Task: estimate the r2SCAN result for Fe3Pd8 in C2/m.
Answer: K0 184 GPa